Formula; Space group; System; Functional; Remark; Result
C; Fd-3m; Au on C's site, charge -1, 2 unpaired electrons, no free-carrier scattering, 1e20 defects/cm³; PBEsol (partly with r²SCAN force constants) + T-matrix and Boltzmann transport; "the same calculation in r2SCAN missed its lab check on dopants that give free carriers; leaves out scattering by the defect's spin or reorientation; rough, as its spin state depends on the k-points"; "average inverse relaxation time for phonon-defect scattering at 4 THz (force-constant change ΔK only) 33 ns⁻¹; average inverse relaxation time for phonon-defect scattering at 6 THz (force-constant change ΔK only) 910 ns⁻¹; average inverse relaxation time for phonon-defect scattering at 8 THz (force-constant change ΔK only) 300 ns⁻¹; average inverse relaxation time for phonon-defect scattering at 12 THz (force-constant change ΔK only) 100 ns⁻¹; average inverse relaxation time for phonon-defect scattering at 16 THz (force-constant change ΔK only) 180 ns⁻¹; average inverse relaxation time for phonon-defect scattering at 24 THz (force-constant change ΔK only) 110 ns⁻¹"
rock-salt MgO; -; Bi_{Mg}, q = +1, n_def = 1 × 10²⁰ cm⁻³, no scattering by free carriers; r²SCAN + T-matrix and Boltzmann transport; "this method missed its lab check on dopants that give free carriers; the defect's scattering is probably a little low"; "average inverse relaxation time for phonon-defect scattering at 2 THz (force-constant change ΔK only) 0.22 ns⁻¹; average inverse relaxation time for phonon-defect scattering at 3 THz (force-constant change ΔK only) 1.5 ns⁻¹; average inverse relaxation time for phonon-defect scattering at 4 THz (force-constant change ΔK only) 6.6 ns⁻¹; average inverse relaxation time for phonon-defect scattering at 6 THz (force-constant change ΔK only) 79 ns⁻¹; average inverse relaxation time for phonon-defect scattering at 8 THz (force-constant change ΔK only) 160 ns⁻¹; average inverse relaxation time for phonon-defect scattering at 12 THz (force-constant change ΔK only) 210 ns⁻¹"
4H-SiC; -; W_{Si}, polytype 4H, cubic (k) Si site, charge state +2, N_def = 1E20 cm^-3, carrier scattering of phonons omitted; r²SCAN + T-matrix and Boltzmann transport; "this method missed its lab check on dopants that give free carriers; the defect's scattering is probably a little low"; "average inverse relaxation time for phonon-defect scattering at 2 THz (force-constant change ΔK only) 0.18 ns⁻¹; average inverse relaxation time for phonon-defect scattering at 3 THz (force-constant change ΔK only) 0.90 ns⁻¹; average inverse relaxation time for phonon-defect scattering at 4 THz (force-constant change ΔK only) 2.9 ns⁻¹; average inverse relaxation time for phonon-defect scattering at 6 THz (force-constant change ΔK only) 16 ns⁻¹; average inverse relaxation time for phonon-defect scattering at 8 THz (force-constant change ΔK only) 55 ns⁻¹; average inverse relaxation time for phonon-defect scattering at 12 THz (force-constant change ΔK only) 45 ns⁻¹"
wurtzite AlN; P6₃mc; Sb_{Al}, q = -2, n_def = 1 × 10²⁰ cm⁻³, no scattering by free carriers; HSE06 (partly with r²SCAN force constants) + T-matrix and Boltzmann transport; "the same calculation in r2SCAN missed its lab check on dopants that give free carriers; the defect's scattering is probably a little low; from a small supercell, whose images affect the defect strongly"; "average inverse relaxation time for phonon-defect scattering at 2 THz (force-constant change ΔK only) 2.7 ns⁻¹; average inverse relaxation time for phonon-defect scattering at 3 THz (force-constant change ΔK only) 40 ns⁻¹; average inverse relaxation time for phonon-defect scattering at 4 THz (force-constant change ΔK only) 180 ns⁻¹; average inverse relaxation time for phonon-defect scattering at 6 THz (force-constant change ΔK only) 190 ns⁻¹; average inverse relaxation time for phonon-defect scattering at 8 THz (force-constant change ΔK only) 200 ns⁻¹; average inverse relaxation time for phonon-defect scattering at 12 THz (force-constant change ΔK only) 160 ns⁻¹"
zinc-blende AlP; -; Cu_{Al}, q = -2, n_def = 1 × 10²⁰ cm⁻³, no scattering by free carriers; HSE06 (partly with r²SCAN force constants) + T-matrix and Boltzmann transport; "the same calculation in r2SCAN missed its lab check on dopants that give free carriers; the defect's scattering is probably a little low"; "average inverse relaxation time for phonon-defect scattering at 1 THz (force-constant change ΔK only) 0.037 ns⁻¹; average inverse relaxation time for phonon-defect scattering at 1.5 THz (force-constant change ΔK only) 0.20 ns⁻¹; average inverse relaxation time for phonon-defect scattering at 2 THz (force-constant change ΔK only) 0.71 ns⁻¹; average inverse relaxation time for phonon-defect scattering at 3 THz (force-constant change ΔK only) 9.3 ns⁻¹; average inverse relaxation time for phonon-defect scattering at 4 THz (force-constant change ΔK only) 70 ns⁻¹; average inverse relaxation time for phonon-defect scattering at 6 THz (force-constant change ΔK only) 73 ns⁻¹"
rhombohedral zinc indium gallium oxide ZnInGaO₄; R3m; P_{In}, modeled as ordered, q = +2 defects at 1E20/cm³, no phonon scattering by electrons or holes; PBEsol (partly with r²SCAN force constants) + T-matrix and Boltzmann transport; "the same calculation in r2SCAN missed its lab check on dopants that give free carriers; the defect's scattering is probably a little low; the real, disordered material conducts heat much less well"; "average inverse relaxation time for phonon-defect scattering at 0.5 THz (force-constant change ΔK only) 0.022 ns⁻¹; average inverse relaxation time for phonon-defect scattering at 1 THz (force-constant change ΔK only) 0.36 ns⁻¹; average inverse relaxation time for phonon-defect scattering at 1.5 THz (force-constant change ΔK only) 2.1 ns⁻¹; average inverse relaxation time for phonon-defect scattering at 2 THz (force-constant change ΔK only) 10 ns⁻¹; average inverse relaxation time for phonon-defect scattering at 3 THz (force-constant change ΔK only) 76 ns⁻¹; average inverse relaxation time for phonon-defect scattering at 4 THz (force-constant change ΔK only) 88 ns⁻¹"
sapphire (Al₂O₃); -; In_{Al}, neutral, defect concentration 1 × 10²⁰ cm⁻³; r²SCAN + T-matrix and Boltzmann transport; this method missed its lab check; "average inverse relaxation time for phonon-defect scattering at 2 THz (force-constant change ΔK only) 0.16 ns⁻¹; average inverse relaxation time for phonon-defect scattering at 3 THz (force-constant change ΔK only) 0.89 ns⁻¹; average inverse relaxation time for phonon-defect scattering at 4 THz (force-constant change ΔK only) 3.2 ns⁻¹; average inverse relaxation time for phonon-defect scattering at 6 THz (force-constant change ΔK only) 29 ns⁻¹; average inverse relaxation time for phonon-defect scattering at 8 THz (force-constant change ΔK only) 77 ns⁻¹; average inverse relaxation time for phonon-defect scattering at 12 THz (force-constant change ΔK only) 96 ns⁻¹"
wurtzite GaN; -; Ti_{Ga}, q = +1, n_def = 1 × 10²⁰ cm⁻³, no scattering by free carriers; PBEsol (partly with r²SCAN force constants) + T-matrix and Boltzmann transport; "the same calculation in r2SCAN missed its lab check on dopants that give free carriers; the defect's scattering is probably a little low; from a small supercell, whose images affect the defect strongly"; "average inverse relaxation time for phonon-defect scattering at 1 THz (force-constant change ΔK only) 0.029 ns⁻¹; average inverse relaxation time for phonon-defect scattering at 1.5 THz (force-constant change ΔK only) 0.14 ns⁻¹; average inverse relaxation time for phonon-defect scattering at 2 THz (force-constant change ΔK only) 0.44 ns⁻¹; average inverse relaxation time for phonon-defect scattering at 3 THz (force-constant change ΔK only) 1.9 ns⁻¹; average inverse relaxation time for phonon-defect scattering at 4 THz (force-constant change ΔK only) 6.0 ns⁻¹; average inverse relaxation time for phonon-defect scattering at 6 THz (force-constant change ΔK only) 13 ns⁻¹"
zinc-blende GaAs; F4̄3m; Er_{Ga}, neutral, defect concentration 1 × 10²⁰ cm⁻³; HSE06 (partly with r²SCAN force constants) + T-matrix and Boltzmann transport; "the same calculation in r2SCAN missed its lab check; from a small supercell, whose images affect the defect strongly"; "average inverse relaxation time for phonon-defect scattering at 0.5 THz (force-constant change ΔK only) 0.12 ns⁻¹; average inverse relaxation time for phonon-defect scattering at 1 THz (force-constant change ΔK only) 2.9 ns⁻¹; average inverse relaxation time for phonon-defect scattering at 1.5 THz (force-constant change ΔK only) 63 ns⁻¹; average inverse relaxation time for phonon-defect scattering at 2 THz (force-constant change ΔK only) 120 ns⁻¹; average inverse relaxation time for phonon-defect scattering at 3 THz (force-constant change ΔK only) 45 ns⁻¹; average inverse relaxation time for phonon-defect scattering at 4 THz (force-constant change ΔK only) 3.6 ns⁻¹"
β-Ga2O3; C2/m; Mg on Ga's site, octahedral Ga site, charge -1, no free-carrier scattering, 1e20 defects/cm³; r²SCAN + T-matrix and Boltzmann transport; "this method missed its lab check on dopants that give free carriers; the defect's scattering is probably a little low"; "average inverse relaxation time for phonon-defect scattering at 1.5 THz (force-constant change ΔK only) 0.15 ns⁻¹; average inverse relaxation time for phonon-defect scattering at 2 THz (force-constant change ΔK only) 0.63 ns⁻¹; average inverse relaxation time for phonon-defect scattering at 3 THz (force-constant change ΔK only) 3.0 ns⁻¹; average inverse relaxation time for phonon-defect scattering at 4 THz (force-constant change ΔK only) 10 ns⁻¹; average inverse relaxation time for phonon-defect scattering at 6 THz (force-constant change ΔK only) 17 ns⁻¹"
alpha-Ge; -; Se_{Ge}, charge state +1, 1 unpaired electron, free-carrier scattering neglected, defect concentration 1 × 10²⁰ cm⁻³; PBEsol (partly with r²SCAN force constants) + T-matrix and Boltzmann transport; "the same calculation in r2SCAN missed its lab check on dopants that give free carriers; leaves out scattering by the defect's spin or reorientation; from a small supercell, whose images affect the defect strongly; the host's gap nearly or wholly closes in this functional; sensitive to a small gap between the defect's levels"; "average inverse relaxation time for phonon-defect scattering at 0.5 THz (force-constant change ΔK only) 0.075 ns⁻¹; average inverse relaxation time for phonon-defect scattering at 1 THz (force-constant change ΔK only) 1.5 ns⁻¹; average inverse relaxation time for phonon-defect scattering at 1.5 THz (force-constant change ΔK only) 15 ns⁻¹; average inverse relaxation time for phonon-defect scattering at 2 THz (force-constant change ΔK only) 42 ns⁻¹; average inverse relaxation time for phonon-defect scattering at 3 THz (force-constant change ΔK only) 24 ns⁻¹; average inverse relaxation time for phonon-defect scattering at 4 THz (force-constant change ΔK only) 22 ns⁻¹"